Computed values

InSc2N [P6_3/mmc, #194]; HSE06; calculated band gap: 0.00 eV